Calculated properties

GGA-PBEsol gives rhombohedral Al₃GePd₃Pt in R3, rhombohedral ((0001)-plane biaxial strain: +1.6%, cell clamped out of plane) a density of states within about 0.2 eV of the Fermi level of 0.238 states/eV per atom, an energy relative to the unstrained cell of 8.283 meV/atom and a mean in-plane stress, positive in tension of 5.576 GPa.
GGA-PBEsol predicts that orthorhombic ordered Hf₀.₅Ti₀.₅Si in Pmc2₁, orthorhombic (under uniaxial strain of +2.4% in the [100] direction) has a density of states within about 0.2 eV of the Fermi level of 0.264 states/eV per atom, an energy relative to the unstrained cell of 5.304 meV/atom and a uniaxial stress, positive in tension of 4.781 GPa.